At the r²SCAN level, ScTi₂SnC (space group #123) shows an electrons per atom (filled shells, Sc 3d) of 2.0, a band centre from the Fermi level (filled shells, Sc 3d) of -2.56 eV, an electrons per atom (filled shells, Ti 3d) of 2.9, a band centre from the Fermi level (filled shells, Ti 3d) of -2.09 eV, an electrons per atom (filled shells, Sn 5s) of 1.4 and a band centre from the Fermi level (filled shells, Sn 5s) of -8.41 eV.